First-principles data

amorphous In-Ga-Zn oxide (In:Ga:Zn = 2:1:2), In atom (bonded to 5 O; 3.93 Å from the defect) at an O vacancy (charge +2; the missing O was bonded to 1 Ga and 3 Zn; nearest metals Ga at 1.8 Å, Zn at 2.0 Å, Zn at 2.2 Å, Zn at 2.7 Å and In at 3.6 Å)
functional: DFT-r2SCAN
remark: such values missed their lab check, which had only other elements; a learned potential made the glass
C_Q(¹¹⁵In): 114 MHz
electric field gradient asymmetry parameter: 0.71

Ni at the coincidence interface of Mo(001) with TiN(001), one solute atom per 0.79 nm², matched at 8:9 surface cells, rotated by 45°, TiN strained by -0.7% and -0.7%
functional: DFT-PBEsol
remark: the same calculation in r2SCAN missed its lab check; an idealized interface, with no sites tried inside the TiN
ΔW_sep per solute atom (Rice-Wang), solute on the Mo fracture surface, negative for embrittlement: 1.06 eV

conversion of cyclic SiSiSi to open-chain SiSiSi (both adsorbed) on Ru(10-15)
functional: RPBE//rev-vdW-DF2
remark: an adsorbate's atoms are at most weakly bonded to each other
E_TS − E_IS, with the adsorbed reactant as initial state: 0.99 eV

SnTa3S6 (space group No. 193), r2SCAN-relaxed structure
functional: HSE06 + Boltzmann transport with a constant mean free path
remark: the same calculation in r2SCAN missed its lab check; so anisotropic that a polycrystal's value can lie far from the mean
apparent charge-carrier density from the modulus of the mean Hall constant at 295 K: 0.510 ×10²² cm⁻³
μ_Hall/ℓ (T = 295 K, MFP ℓ in nm): 3.22 cm² V⁻¹ s⁻¹

lone Al adatom on a suspended 1H-MoS2 sheet, one layer thick, with a 21.8° tilt boundary of pentagons and heptagons with S-S bonds
functional: HSE06+rVV10 on r2SCAN+rVV10 geometries
remark: not checked against measurements; a trap on the path costs more to leave; the highest hop lies on one face, not in the crossing; leaving the opening costs more
energy barrier for passing through the monolayer from the landing site: 0.29 eV

In0.5Ga0.5P (110) surface, otherwise clean, reaction CH3* + H* → CH4(g) (recombinative desorption) at two bonded surface atoms (Ga-CH3 and P-H), lateral cell area of 1.36 nm²
functional: transition-state theory on HSE06-D3(BJ)//r2SCAN+rVV10
remark: r2SCAN+rVV10 missed its lab check on barriers; a higher saddle may lie on the way; one random arrangement of the alloy
log10[k(400 °C)/s⁻¹]: -0.1
log10[k(550 °C)/s⁻¹]: 2.3
log10[k(700 °C)/s⁻¹]: 4.0

perovskite BaZrO3 with 4 Ca for Ba in 8 formula units, one quasi-random cell, stress-free, space group Pm, pseudocubic axes a ≤ b ≤ c, single domain at 0 K and fixed strain
functional: DFT (LDA)
remark: the same calculation in r2SCAN+rVV10 missed its lab check; the perovskite cell's tilts and polarity may come from its cation order; the cell is polar, so this may be a frozen ferroelectric's response
average total (electronic + ionic) dielectric constant: 38.2
ε_s along a: 37.3
static dielectric constant along b: 43.3
c-axis static dielectric constant: 34.1

*AlH3F + *RuF4 → *RuHF4 + *AlH2F on Al-terminated RuAl(100)
functional: harmonic transition-state theory on optB88-vdW//rev-vdW-DF2
remark: the same calculation in rev-vdW-DF2 missed its lab check on barriers; the barrier may be too low, as DFT didn't follow the whole path
log10(k_f/s⁻¹) at 200 °C, per site at unit coverages: -3.7
log10(k_f/s⁻¹) at 300 °C, per site at unit coverages: -0.7
log10(k_f/s⁻¹) at 400 °C, per site at unit coverages: 1.5
log10 of the reverse rate coefficient in s⁻¹ per surface site at 300 °C, for unit coverages of the reacting species: 6.0

RuCp2 adsorbed on α-quartz SiO2(0001) with 9.7 geminal silanols per nm², molecular adsorbate, areal density 0.70 nm⁻²
functional: ωB97M-V//r2SCAN+rVV10
remark: the same calculation in r2SCAN+rVV10 missed its lab check
adsorption energy (negative if bound): -0.61 eV

thermal ALD of Mo on Mo(110) from MoH2Cp2, then O3, then H2, doses: 10 Pa for 2 s then 100 Pa for 10 s then 100 Pa for 10 s, with 5 s purges
functional: a mean-field microkinetic model on optB88-vdW//rev-vdW-DF2 (worse than guessing on published processes)
remark: this model missed its lab check; the model has no sink for the precursor's carbon, so any that stays limits growth; saturation is unsure, as dense layers rebuild the surface; self-limited growth
net Mo GPC at 400 °C: 1.5 atoms/nm²

cleavage of the In–O bond of [In(OH)3-OSi(OH)3]⁻ (a cluster model for indium silicate) by HF2⁻ in water, 3 extra explicit H2O, [etchant] = 1 M, incoming ligand coordinates to the metal first
functional: LC-ωPBE-D3(BJ)/SMD//B3LYP-D4
remark: this method missed its lab check; continuum solvation is poor at so high a charge; includes the metal's uptake of water; the metal may hold too few waters; forms with a further bridge, which can be much lower, were left out
G_rel of intermediate 3 (bond intact, new non-H2O ligand on metal, zero at separated reactants, 25 °C): 0.4 kJ mol⁻¹
ΔG(TS4) vs. separated reactants (In–O cleavage, 25 °C): 6.2 kJ mol⁻¹
relative Gibbs energy of the post-reaction complex (25 °C, separated reactants as zero): -11.7 kJ mol⁻¹

cristobalite-like GeSe2 (space group No. 122), point defect In_Ge
functional: DD-RSH-CAM
remark: a lower state may be missing; a charge may not be stable; this method missed its lab check on levels
zero-phonon line (ZPL) for electron capture at q = 0: 2.40 eV
d_FC (electron capture, initial charge state 0): 0.31 eV
mean phonon energy ħω for electron capture at q = 0: 22 meV
lower bound on the Huang–Rhys factor S for electron capture in charge state 0: 13.7
classical activation energy for non-radiative electron capture by a centre of charge 0: 3.55 eV
luminescence band maximum for radiative capture of an electron by the defect with charge 0: 2.09 eV

a-Al2O3 (7.2 OH/nm²), reaction C4H4N* + H* → pyrrole at a full inhibitor layer of pyrrole (bound by pyrrole + OH* → C4H4N* + H2O; 2.7 per nm²), slab cell with a surface area of 1.11 nm²
functional: transition-state theory on rev-vdW-DF2//r2SCAN+rVV10
remark: r2SCAN+rVV10 missed its lab check on layers' densities and losses; one patch of a glass that a learned potential made; the slab has a lower form
forward activation energy from the Arrhenius equation at 250 °C: 0.46 eV
decadic logarithm of the rate constant for the forward step in s⁻¹ at 250 °C: 8.7
log10 of the back-reaction rate constant in s⁻¹ at 250 °C: 5.7
E_a,des of the gaseous product at 250 °C (Arrhenius): 0.45 eV
log10 of the rate coefficient for desorption of the gaseous product in s⁻¹ at 250 °C: 11.4

adsorbed AlCl3 on a fluorinated monoclinic HfO2 (-111) surface carrying 18.3 F atoms per nm², molecular adsorbate, areal density 0.76 nm⁻²
functional: rev-vdW-DF2//r2SCAN+rVV10
remark: not checked against measurements; the surface is metastable, as it has a lower form; a bond of the surface opens
adsorption energy per half Al2Cl6 molecule consumed, free Al2Cl6 as reference: -0.68 eV

the reaction (Cp)* → cyclo[CCHCHCHCH]* + H* on Hf/N-terminated HfN(100)
functional: optB88-vdW//rev-vdW-DF2
remark: not checked against measurements; the program warned about an electronic state
surface reaction energy ΔE, each adsorbate in its own cell: 0.23 eV

the Σ17 (334)[1-10] symmetric tilt grain boundary in bcc Ta
functional: DFT-r2SCAN
remark: this method missed its lab check; may include another fault beside the boundary; a lower structure may exist
E_GB: 1.397 J/m^2
excess volume per unit interface area: 0.09 Å